r²SCAN gives Ge7STe6 in R-3m a ΔH_f of -0.01 eV/atom.
HSE06 gives CaLaNi2Si4 in Amm2 a density of states within about 0.2 eV of the Fermi energy of 0.312 states/eV per atom.